gas-phase EI fragmentation pathway HfF(OH)3 + e⁻ → Hf(OH)3 + F⁺ + 2e⁻; CCSD(T)//ωB97X-D3(BJ) (remark: not checked against measurements); thermodynamic threshold energy at 0 K 24.26 eV
the gas-phase dissociative electron attachment e⁻ + CH2 → CH⁻ + H; ωB97M-V//ωB97X-D3(BJ) (remark: not checked against measurements); thermodynamic threshold energy at 0 K 3.06 eV
gas-phase ion-pair formation e⁻ + IrCp(OH2) → IrCp⁻ + H2O⁺ + e⁻; ωB97M-V//ωB97X-D3(BJ) (remark: not checked against measurements; a ground state's spin is unsure); thermodynamic threshold energy at 0 K 12.30 eV
gas-phase dissociative ionization e⁻ + RuCpH(CO) → RuCp(CO) + H⁺ + 2 e⁻; PBE0-D3(BJ)//ωB97X-D3(BJ) (remark: not checked against measurements); thermodynamic threshold energy at 0 K 16.52 eV
the gas-phase dissociative electron attachment e⁻ + SeH(NHMe) → Se(NHMe)⁻ + H; PBE0-D3(BJ)//ωB97X-D3(BJ) (remark: not checked against measurements); thermodynamic threshold energy at 0 K 1.39 eV
gas-phase dissociative ionization e⁻ + ZnMe2(NHMe2) → ZnMe2 + HNMe2⁺ + 2 e⁻; B2GP-PLYP-D3(BJ)//ωB97X-D3(BJ) (remark: not checked against measurements); thermodynamic threshold energy at 0 K 8.57 eV
gas-phase dissociative electron attachment e⁻ + SiCpH → SiCp + H⁻; PBE0-D3(BJ)//ωB97X-D3(BJ) (remark: not checked against measurements); thermodynamic threshold energy at 0 K 2.36 eV
electron-impact ion-pair formation from gas-phase GaH(OH)2 yielding GaH(OH)⁺ and OH⁻; B2GP-PLYP-D3(BJ)//ωB97X-D3(BJ) (remark: not checked against measurements); thermodynamic threshold energy at 0 K 9.98 eV
the gas-phase ion-pair formation e⁻ + CBrI → CI⁺ + Br⁻ + e⁻; ωB97M-V//ωB97X-D3(BJ) (remark: not checked against measurements); thermodynamic threshold energy at 0 K 8.00 eV
the gas-phase ion-pair formation e⁻ + AlCl(NiPr2) → AlCl⁻ + NiPr2⁺ (rearranged) + e⁻; PBE0-D3(BJ)//ωB97X-D3(BJ) (remark: not checked against measurements); thermodynamic threshold energy at 0 K 6.76 eV
the gas-phase dissociative ionization e⁻ + HfCl4(NH3) → HfCl4⁺ + NH3 + 2 e⁻; CCSD(T)//ωB97X-D3(BJ) (remark: not checked against measurements); thermodynamic threshold energy at 0 K 12.48 eV
gas-phase dissociative ionization e⁻ + SnMeF2 → SnMeF⁺ + F + 2 e⁻; ωB97M-V//ωB97X-D3(BJ) (remark: not checked against measurements); thermodynamic threshold energy at 0 K 12.23 eV
formation of the loosely bound complex NbF4(NH3)⁻ and a free F atom by DEA to NbF5(NH3) in the gas phase; B2GP-PLYP-D3(BJ)//ωB97X-D3(BJ) (remark: not checked against measurements); thermodynamic threshold energy at 0 K 4.71 eV
gas-phase dissociative ionization e⁻ + TiCl3(OPh) → TiCl3 + OPh⁺ + 2 e⁻; B2GP-PLYP-D3(BJ)//ωB97X-D3(BJ) (remark: not checked against measurements); thermodynamic threshold energy at 0 K 12.09 eV
the gas-phase dissociative ionization e⁻ + Zr(MeCp)(OMe) → Zr(OMe) + MeCp⁺ + 2 e⁻; PBE0-D3(BJ)//ωB97X-D3(BJ) (remark: not checked against measurements; a ground state's spin is unsure); thermodynamic threshold energy at 0 K 12.49 eV
gas-phase dissociative ionization e⁻ + InH(OiPr) → In(OiPr) + H⁺ + 2 e⁻; PBE0-D3(BJ)//ωB97X-D3(BJ) (remark: not checked against measurements); thermodynamic threshold energy at 0 K 14.52 eV